Within a collision-limit estimate on CCSD(T)//PBE0-D3(BJ), the gas-phase reaction As(NMe2)2 → As(NMe2) + NMe2 (remark: not checked against measurements; a ground state's spin is unsure) is found to have a log10 of the upper limit to the high-pressure-limit rate constant (s⁻¹) at 200 °C of -7.0, a log10 of the upper limit to the high-pressure-limit rate constant (s⁻¹) at 300 °C of -2.6 and a log10 of the upper limit to the high-pressure-limit rate constant (s⁻¹) at 400 °C of 0.6.
Within PBEsol ΔSCF on r²SCAN+rVV10 geometries, a Cl atom (bonded to Al; accepting an H bond from O) of intact adsorbed AlMe2Cl on Si(100)-(2×1), with one OH and one H on each dimer, and every OH on the same side of the row (coverage 0.85 per nm²) (remark: not checked against measurements) is found to have a core-level Cl 2p3/2 binding-energy shift (relative to Cl bonded to Al in gaseous AlMe2Cl) of -2.20 eV.
Within r²SCAN+rVV10, 4H-SiC(0001), with one H on each top Si atom, after adsorbing 6.1 HCl per nm² (periodic surface cell, 0.98 nm² in area) (remark: a rebuilt layer, which a real surface needn't reach; from a provisional projection; on the hexagonally stacked one of this polytype's two terraces) is found to have an ICOHP_avg,before of retained Si–C back bonds for surface Si that ends up bonded to 1 added Cl of -7.02 eV and an average Si-C back-bond ICOHP after surface modification (unbroken bonds, surface Si with 1 added Cl) of -7.30 eV.
the reaction SiHOC(CH3)(CHC(CH3)(O))* → acac* + SiH* on Mo(110) (acac: acetylacetonate) was studied in harmonic transition-state theory on optB88-vdW//rev-vdW-DF2 (remark: the same calculation in rev-vdW-DF2 missed its lab check on barriers), where its log10 of the forward rate constant in s⁻¹ at 200 °C equals 12.6, its log10 of the forward rate constant in s⁻¹ at 300 °C equals 12.7, its log10 of the forward rate constant in s⁻¹ at 400 °C equals 12.7 and its 300 °C reverse rate constant per site at unit coverages, log10(k/s⁻¹) equals 5.4.
Within DFT (PBEsol), a free-standing 1.8 nm thick (110) film of Pt (Fm-3m) (13 atomic layers) (remark: not checked against measurements) is found to have a per-atom excess energy E_exc vs. bulk (0 K) of 0.239 eV/atom and a (E − E_bulk)/A at 0 K (A the nominal surface area) of 2.30 J/m2.
oxygen vacancy in amorphous Ga–Zn–O (Ga:Zn = 1:5) (N = 150 atoms, sample 7) was studied in HSE06 (relaxed in HSE06) (remark: a learned potential made the glass; not checked against measurements; corrected for the glass's own relaxation), where its activation energy for long-range migration out of the deepest trap site, charge +2 equals 1.43 eV.
HfIr3 (Pm-3m) was studied in HSE06 hybrid DFT (remark: not checked against measurements), where its ρ₀λ product (constant mean free path approximation) equals 9.62 ×10⁻¹⁶ Ω m².
a polar Pca2_1 Hf0.5Zr0.5O2(001) slab between the (110) faces of two molybdenum electrodes shorted together (8 cation planes thick, ordered alloy, bcc Mo strained to fit the film, abrupt single-domain model, polarization counted from cubic fluorite, with 1/2 O added and 1/2 H added for each outermost cation at its top interface, polarized toward the top interface) was studied in r²SCAN+rVV10 (remark: the same calculation in HSE06 missed its lab check), where its E_C − E_F at the interface that the polarisation points away from equals 1.61 eV, its electron Schottky barrier height with polarization pointing toward the interface equals 1.48 eV, its depth of the valence-band maximum below the electrode Fermi level (P away from the interface) equals 3.00 eV and its Φ_p (P pointing toward the interface) equals 3.13 eV.
Within r²SCAN+rVV10, a ferroelectric o-phase (Pca21) HfO2 (001) layer between two grounded B-terminated TiB2 (0001) contacts (8 cation planes thick, AlB2-type TiB2 strained to fit the film, abrupt single-domain model, polarization counted from cubic fluorite, at the interface that the polarization points away from) (remark: not checked against measurements) is found to have a d_int (last cation plane of the film to first plane of the electrode) of 2.62 angstrom, an intralayer buckling of the electrode's 1st layer of 0.41 angstrom, a Bader charge per unit area of the electrode half nearer the interface of 4.19 e/nm², an average Bader charge of the film's outermost O atoms of -1.47 e and a height of the film's outermost O atom relative to its last cation plane of 1.39 angstrom.
Within RPBE, the Sc adatom on Al/Sc-terminated C15 Al2Sc(110) (non-reconstructed surface, lowest-γ termination) (remark: not checked against measurements; its lowest form is Sc on Al's site plus Al adatom; uses lower magnetic states in which it wasn't relaxed; this ideal face wouldn't be stable in equilibrium) is found to have an effective formation energy at 300 °C relative to the stoichiometric bulk crystal of 0.53 eV.
V_O–v_O in cubic yttria (#206) (charge +1, spin 1/2, about C2 symmetry, nucleus: O with 4 Y at 2.23 to 2.34 Å, 4.68 Å from the atom with the most spin, mean of 2 alike) was studied in HSE06 hybrid DFT, where its ¹⁷O A-tensor eigenvalue of smallest magnitude equals 3.77 MHz, its ¹⁷O A-tensor eigenvalue of intermediate magnitude equals 3.82 MHz, its ¹⁷O A-tensor eigenvalue of largest magnitude equals 5.97 MHz and its A_iso^core(¹⁷O) equals -0.64 MHz.
The reaction SiH2* → SiH* + H* (decomposition of an adsorbed fragment; the group's H moves to a surface Si atom that is two bonds from its site) bridging the two atoms of one dimer (Si and Si) on otherwise clean Si(001)-2×1 with one P atom replacing the atom at the nearest equivalent top site not bonded to the site (slab model with a 2.36 nm² lateral cell) was studied in transition-state theory on RPBE//r²SCAN+rVV10 (remark: r2SCAN+rVV10 missed its lab check on barriers), where its log10(k/s⁻¹) at 400 °C equals 7.8, its log10(k/s⁻¹) at 600 °C equals 9.0, its log10(k/s⁻¹) at 800 °C equals 9.8 and its log10(k/s⁻¹) at 1000 °C equals 10.3.
Within optB88-vdW//rev-vdW-DF2, the reaction CH2C(C)C* → CHC(C)C* + H* on Ni(111) (remark: the same calculation in rev-vdW-DF2 missed its lab check) is found to have an activation energy from the adsorbed reactant of 1.09 eV.
thermal atomic layer deposition of Mo3Si from MoF6 followed by SiH3CH3 on the Si-terminated Mo3Si(110) surface (doses: 10 Pa for 2 s then 100 Pa for 10 s, with 5 s purges) was studied in a mean-field microkinetic model on rev-vdW-DF2 (worse than guessing on published processes) (remark: this model missed its lab check; saturation is unsure, as dense layers rebuild the surface; no growth of Mo3Si, with solid C favoured; that may be false, as this functional puts deposition too far uphill), where its net per-cycle Mo growth at 300 °C equals 0.00 atoms/nm², its net per-cycle Si growth at 300 °C equals 0.00 atoms/nm², its net per-cycle Mo growth at 400 °C equals 0.00 atoms/nm² and its net per-cycle Si growth at 400 °C equals 0.00 atoms/nm².
Within r²SCAN-D4/SMD//B3LYP-D4 with no outer waters and a literature proton hydration energy, the aqueous equilibrium [MnCl(H2O)5]²⁺ ⇌ [MnCl(OH)(H2O)4]⁺ + H⁺ (remark: the same calculation in ωB97M-V/SMD missed its lab check; the method's mean absolute error on like measurements is 4.0 log units) is found to have a −log₁₀ K_a (T = 25 °C) of -6.9.
Within HSE06 on r²SCAN geometries, a Ga atom (bonded to 4 O; 2.85 Å from the defect) at interstitial H (charge -1; as a hydroxyl; nearest metals Ga at 2.4 Å, Ga at 2.5 Å, Zn at 2.5 Å, Ga at 2.7 Å and Ga at 2.9 Å) in Ga-Zn-O in the amorphous phase (Ga:Zn at. ratio 1:1) (remark: such values missed their lab check; a learned potential made the glass; metals trap two of the electrons, and in HSE06 such forms are almost never as stable as charge +1; includes a lasting rearrangement of the glass) is found to have a quadrupole interaction constant C_Q of the ⁷¹Ga nucleus of 16.4 MHz.